Calculations on InAlAs2 (space group R3m) with r2SCAN + SOC yield a valence split off energy of 0.32 eV, a valence spin splitting of 0.00 meV and a conduction spin splitting of 0.00 meV.

Calculations on MgScGaS4 (magnesium scandium gallium sulfide) (space group Imma, orthorhombic) with r2SCAN + SOC yield a valence split off energy of 0.088 eV, a valence spin splitting of 0.00 meV, a valence spin splitting coefficient α of 0.00 eV Å, a conduction spin splitting of 0.00 meV and a conduction spin splitting coefficient α of 0.00 eV Å.

Calculations on Rb2BaSnTe4 (rubidium barium tin telluride) (space group I-42m, tetragonal) with r2SCAN + SOC yield a valence split off energy of 0.43 eV, a valence spin splitting of 5 meV, a valence spin splitting coefficient α of 0.16 eV Å and a conduction spin splitting of 0.00 meV.

With r2SCAN + SOC, we obtain for barium silicofluoride (space group Fm-3m, cubic) a valence split off energy of 0.033 eV, a valence spin splitting of 0.00 meV, a valence spin splitting coefficient α of 0.00 eV Å, a conduction spin splitting of 0.00 meV and a conduction spin splitting coefficient α of 0.00 eV Å.

With r2SCAN + SOC, we obtain for Ba2MgMoO6 (barium magnesium molybdenum oxide) (space group Fm-3m, cubic) a valence split off energy of 0.018 eV, a valence spin splitting of 0.00 meV, a valence spin splitting coefficient α of 0.00 eV Å, a conduction spin splitting of 0.00 meV and a conduction spin splitting coefficient α of 0.00 eV Å.

Calculations on Lu2HgS4 (space group Fd-3m) with r2SCAN + SOC yield a valence split off energy of 0.069 eV, a valence spin splitting of 0.00 meV, a valence spin splitting coefficient α of 0.00 eV Å, a conduction spin splitting of 0.00 meV and a conduction spin splitting coefficient α of 0.00 eV Å.

With r2SCAN + SOC, we obtain for Ba2ZnHfSe5 (barium zinc hafnium selenide) (space group Cmc21, orthorhombic) a valence split off energy of 0.32 eV, a valence spin splitting of 0.00 meV, a valence spin splitting coefficient α of 0.09 eV Å and a conduction spin splitting of 0.00 meV.

With r2SCAN + SOC, we obtain for SrCdSbH (space group P3m1) a valence split off energy of 0.51 eV, a valence spin splitting of 0.00 meV and a conduction spin splitting of 19 meV.

With r2SCAN + SOC, we obtain for Cs3LaF6 (cesium lanthanum fluoride) (space group C2/m, monoclinic) a valence split off energy of 0.28 eV, a valence spin splitting of 0.00 meV, a valence spin splitting coefficient α of 0.00 eV Å, a conduction spin splitting of 0.00 meV and a conduction spin splitting coefficient α of 0.00 eV Å.

Calculations on gamma-cuprous iodide with r2SCAN + SOC yield a valence split off energy of 0.42 eV, a valence spin splitting of 0.00 meV and a conduction spin splitting of 0.00 meV.

Calculations on Na3La2ScSe6 (sodium lanthanum scandium selenide) (space group C2/m, monoclinic) with r2SCAN + SOC yield a valence split off energy of 0.39 eV, a valence spin splitting of 0.00 meV, a valence spin splitting coefficient α of 0.00 eV Å, a conduction spin splitting of 0.00 meV and a conduction spin splitting coefficient α of 0.00 eV Å.

Calculations on HfNiGe (hafnium nickel germanide) (space group F-43m, cubic) with r2SCAN + SOC yield a valence split off energy of 0.096 eV, a valence spin splitting of 0.00 meV, a conduction spin splitting of 0.00 meV and a conduction spin splitting coefficient α of 0.07 eV Å.

Calculations on LaScF6 (lanthanum scandium fluoride) (space group Fm-3m, cubic) with r2SCAN + SOC yield a valence split off energy of 0.031 eV, a valence spin splitting of 0.00 meV, a valence spin splitting coefficient α of 0.00 eV Å, a conduction spin splitting of 0.00 meV and a conduction spin splitting coefficient α of 0.00 eV Å.

With r2SCAN + SOC, we obtain for Rb2HfTeO6 (space group Fm-3m, cubic) a valence split off energy of 0.018 eV, a valence spin splitting of 0.00 meV, a valence spin splitting coefficient α of 0.00 eV Å, a conduction spin splitting of 0.00 meV and a conduction spin splitting coefficient α of 0.00 eV Å.

Calculations on NaInSnSe4 (space group I-4) with r2SCAN + SOC yield a valence split off energy of 0.36 eV, a valence spin splitting of 36 meV, a valence spin splitting coefficient α of 0.27 eV Å and a conduction spin splitting of 0.00 meV.

With r2SCAN + SOC, we obtain for KCd2RhF8 (potassium cadmium rhodium fluoride) (space group P2/m, monoclinic) a valence split off energy of 0.23 eV, a valence spin splitting of 0.00 meV, a valence spin splitting coefficient α of 0.00 eV Å, a conduction spin splitting of 0.00 meV and a conduction spin splitting coefficient α of 0.00 eV Å.